Simulation summary

We ran AM05 on ScNbO4 [Cmmm] and found that its CBM effective mass is 0.82 m_0. We ran WC on Sc<sub>3</sub>C<sub>2</sub>F [P-3m1] and found that its CBM effective mass is 0.29 m_0.